HSE06+D3(BJ) gives ZrTiTe4 (P2/m) ((100) in-plane biaxial strain of +2.4%, no out-of-plane cell relaxation) a density of electronic states g(E) within roughly 0.2 eV on either side of the Fermi level of 0.241 states/eV per atom, a strain energy Es of 11.13 meV atom⁻¹ and a direction-averaged in-plane stress σip (positive for tension) of 2.592 GPa.

HSE06 predicts that L12 VRh3 has a density of electronic states g(E) within roughly 0.2 eV on either side of the Fermi level of 0.384 states/eV per atom and a mean carrier speed at the Fermi energy of 6.510 10⁵ m/s.

r2SCAN gives ScTaB4 (P6/mmm) (on the lattice of ScVB4) a density of electronic states g(E) within roughly 0.2 eV on either side of the Fermi level of 0.137 states/eV per atom, an unscreened plasma energy averaged over polarisation directions of 4.694 eV, an ωp (basal plane) of 5.076 eV, a directionally averaged resistivity–mean free path product of 18.22 10⁻¹⁶ Ω m², a product of resistivity and electron mean free path in the ab plane of 15.21 10⁻¹⁶ Ω m² and a c-axis resistivity–mean free path product of 30.17 10⁻¹⁶ Ω m².

r2SCAN gives Zr2Mg3Ge (Pmm2) a density of electronic states g(E) within roughly 0.2 eV on either side of the Fermi level of 0.562 states/eV per atom.

LDA predicts that YV2Ga2 (I4/mmm) has a density of electronic states g(E) within roughly 0.2 eV on either side of the Fermi level of 0.982 states/eV per atom.

AM05 predicts that NbCo2Cu (Fm-3m) (biaxial ε∥ = +1.5%, (001) plane) has a density of electronic states g(E) within roughly 0.2 eV on either side of the Fermi level of 0.382 states/eV per atom, a mean carrier speed at the Fermi energy of 3.514 10⁵ m/s, a strain energy Es of 2.470 meV atom⁻¹ and a direction-averaged in-plane stress σip (positive for tension) of 2.249 GPa.

PBEsol+SOC predicts that VInO2 (R-3m) has a density of electronic states g(E) within roughly 0.2 eV on either side of the Fermi level of 0.820 states/eV per atom, a maximum site-projected spin moment of 1.598 μB and a maximum absolute m_orb over all atomic sites of 0.057 μB.

LDA (VWN) gives A15 V3Ir (Pm-3n) a density of electronic states g(E) within roughly 0.2 eV on either side of the Fermi level of 0.692 states/eV per atom.

PBEsol predicts that Al3N2As (I-4m2) (same cell size and shape as Al3N2P) has a density of electronic states g(E) within roughly 0.2 eV on either side of the Fermi level of 0.106 states/eV per atom.

rVV10 predicts that WTiS2Se2 (P3m1) has a density of electronic states g(E) within roughly 0.2 eV on either side of the Fermi level of 0.321 states/eV per atom.

r2SCAN gives Cr2Pt (Fd-3m) a density of electronic states g(E) within roughly 0.2 eV on either side of the Fermi level of 1.109 states/eV per atom.

r2SCAN gives Ti2CuZn (I4/mmm) a density of electronic states g(E) within roughly 0.2 eV on either side of the Fermi level of 1.220 states/eV per atom, a mean carrier speed at the Fermi energy of 3.377 10⁵ m/s, an unscreened plasma energy averaged over polarisation directions of 5.574 eV, an ωp (basal plane) of 6.034 eV, a Drude plasma frequency for light polarized along c of 4.518 eV and a directionally averaged resistivity–mean free path product of 6.444 10⁻¹⁶ Ω m².

r2SCAN gives TaCr2 (Fd-3m) a density of electronic states g(E) within roughly 0.2 eV on either side of the Fermi level of 0.856 states/eV per atom.

LAK gives MgTaIr2 (P4/mmm) a density of electronic states g(E) within roughly 0.2 eV on either side of the Fermi level of 0.472 states/eV per atom and a mean carrier speed at the Fermi energy of 6.305 10⁵ m/s.

HSE06 predicts that layered LiMoO2 (R-3m) (under 2 GPa) has a density of electronic states g(E) within roughly 0.2 eV on either side of the Fermi level of 0.181 states/eV per atom and a mean carrier speed at the Fermi energy of 8.407 10⁵ m/s.

r2SCAN+rVV10 gives LuNiCuZn (R3m) a density of electronic states g(E) within roughly 0.2 eV on either side of the Fermi level of 0.498 states/eV per atom, a mean carrier speed at the Fermi energy of 5.981 10⁵ m/s, an unscreened plasma energy averaged over polarisation directions of 6.131 eV, an ωp (basal plane) of 6.796 eV, a Drude plasma frequency for light polarized along c of 4.518 eV and a directionally averaged resistivity–mean free path product of 9.251 10⁻¹⁶ Ω m².

PBEsol+SOC predicts that Cs2RuClBr5 (I4mm) has a density of electronic states g(E) within roughly 0.2 eV on either side of the Fermi level of 0.647 states/eV per atom, a maximum site-projected spin moment of 1.343 μB and a maximum absolute m_orb over all atomic sites of 0.259 μB.

PBEsol gives ZrWN2 (P-6m2) a density of electronic states g(E) within roughly 0.2 eV on either side of the Fermi level of 0.386 states/eV per atom and a mean carrier speed at the Fermi energy of 6.187 10⁵ m/s.

HSE06 predicts that Au3Ag (Cmmm) has a density of electronic states g(E) within roughly 0.2 eV on either side of the Fermi level of 0.258 states/eV per atom and a mean carrier speed at the Fermi energy of 13.47 10⁵ m/s.

rSCAN predicts that ThCr2Si2-type SrCo2Si2 has a density of electronic states g(E) within roughly 0.2 eV on either side of the Fermi level of 0.347 states/eV per atom.

LDA gives MgYCu2Si2 (P-3m1) (same cell size and shape as MgYPt2Si2) a density of electronic states g(E) within roughly 0.2 eV on either side of the Fermi level of 0.337 states/eV per atom.

HSE12s predicts that W8Hg (I4/mmm) has a density of electronic states g(E) within roughly 0.2 eV on either side of the Fermi level of 0.566 states/eV per atom.

optB86b-vdW gives Mg2Y3In (P-3m1) a density of electronic states g(E) within roughly 0.2 eV on either side of the Fermi level of 0.942 states/eV per atom.

r2SCAN+SOC predicts that Hf2MoSiC4 (P3m1) (uniaxial [1-100] strain of +2.25%) has a density of electronic states g(E) within roughly 0.2 eV on either side of the Fermi level of 0.277 states/eV per atom.